- Ti3Nb2Ru6Al (Pmm2), Sc substituting for Ti (next to 8 Ru), 1 in 6: r²SCAN (remark: doubtful: the average over energy may be far from the value at the Fermi level itself, and can even change the other way) density of states within about 0.4 eV of the Fermi level 0.327 states/eV per atom
- trigonal Y₂HfN₃ (P3̄m1), neutral interstitial C atom, calculated in a cell of 24 atoms: HSEsol density of states within about 0.4 eV of the Fermi level 0.134 states/eV per atom
- monoclinic Zr₂Ti₃Si₄ (P2₁/c): TM density of states within about 0.4 eV of the Fermi level 0.620 states/eV per atom
- tetragonal Nb₃B₂ (P4/mbm): SCAN+rVV10 density of states within about 0.4 eV of the Fermi level 0.295 states/eV per atom
- trigonal TiVInC (P3̄m1), Zn replacing In, substitution level 1/8: r²SCAN density of states within about 0.4 eV of the Fermi level 0.498 states/eV per atom
- trigonal Hf₂TaSe₃Te₃ (P3m1), neutral Ta on the Hf site (next to 6 Te), calculated in a cell of 36 atoms: r²SCAN+D3(BJ) density of states within about 0.4 eV of the Fermi level 0.363 states/eV per atom
- tetragonal Mg₂ScCd (I4/mmm): r²SCAN density of states within about 0.4 eV of the Fermi level 0.487 states/eV per atom
- trigonal Ag₅Pb₂O₆ (P3̄1m), Fe replacing Ag (3-fold site), substitution level 1/10: LDA density of states within about 0.4 eV of the Fermi level 0.148 states/eV per atom, spin polarisation near the Fermi level -33.80 %, net spin moment of the cell 4.081 μB, largest spin moment on one atom 3.550 μB
- monoclinic La₂Te₅ (P2₁/m), Se replacing Te (site 5 of 5), substitution level 1/20: vdW-DF-cx density of states within about 0.4 eV of the Fermi level 0.264 states/eV per atom
- triclinic Ba₂Al₃ (P1̄), Zn replacing Al (site 1 of 2), substitution level 1/18: HSE06 density of states within about 0.4 eV of the Fermi level 0.483 states/eV per atom
- trigonal Nb₃Si₅C₈ (P3m1), Ta replacing Nb (site 3 of 3), with 8.33% tantalum: GGA-PBEsol density of states within about 0.4 eV of the Fermi level 0.350 states/eV per atom
- rhombohedral MgSnIn₄S₈ (R3m), Si replacing In (4-fold site), substitution level 1/8: MGGAC density of states within about 0.4 eV of the Fermi level 0.137 states/eV per atom
- trigonal Pt₄PdCu₇ (P3̄m1): LDA density of states within about 0.4 eV of the Fermi level 0.412 states/eV per atom
- orthorhombic ZrWSi (Pnma): r²SCAN+rVV10 density of states within about 0.4 eV of the Fermi level 0.387 states/eV per atom
- cubic ScCuZnAl (F4̄3m), Mn replacing Sc, substitution level 1/8: HSE06 density of states within about 0.4 eV of the Fermi level 0.233 states/eV per atom, spin polarisation near the Fermi level -0.10 %, net spin moment of the cell 4.643 μB, largest spin moment on one atom 4.172 μB
- monoclinic Zr₈Ir₅RhCo₂ (Cm): GGA-PBEsol density of states within about 0.4 eV of the Fermi level 0.666 states/eV per atom, highest zone-centre vibration of the computed cell 234.1 cm⁻¹, energy of mixing from Zr4Rh3Co and Zr4Ir3Co in the Pm structure -6.504 meV/atom
- hexagonal CrPt₃ (P6₃/mmc): GGA-PBEsol density of states within about 0.4 eV of the Fermi level 1.118 states/eV per atom, spin polarisation near the Fermi level 56.77 %, shear modulus (Hill average) 103.8 GPa, Young's modulus (Hill average) 275.2 GPa, elastic constant C11 432.3 GPa, elastic constant C12 190.0 GPa
- monoclinic La₄GeP₂Se (P2/m), neutral interstitial La, calculated in a cell of 32 atoms: r²SCAN+SOC density of states within about 0.4 eV of the Fermi level 0.296 states/eV per atom
- orthorhombic Sr₂Pd₃InGe₄ (C222), Al replacing Ge (site 2 of 3), substitution level 1/12: MS0 density of states within about 0.4 eV of the Fermi level 0.410 states/eV per atom
- tetragonal TiFePt₂ (P4/mmm), Ru replacing Fe, substitution level 1/8: GGA-PBEsol density of states within about 0.4 eV of the Fermi level 0.574 states/eV per atom, spin polarisation near the Fermi level -61.23 %, net spin moment of the cell 14.82 μB, largest spin moment on one atom 2.423 μB
- orthorhombic Y₇Co₂Te₂ (Imm2), P replacing Te (8-fold site), substitution level 1/6: r²SCAN density of states within about 0.4 eV of the Fermi level 0.862 states/eV per atom
- tetragonal TiVS₄ (I4₁md): r²SCAN density of states within about 0.4 eV of the Fermi level 0.598 states/eV per atom
- Mo3Al8 (C2/m), Au substituting for Mo (11-fold site), 11.1% Au: HSE06 density of states within about 0.4 eV of the Fermi level 0.179 states/eV per atom
- epsilon-Ni₃N, Co replacing Ni, substitution level 1/18: GGA-PBEsol density of states within about 0.4 eV of the Fermi level 0.777 states/eV per atom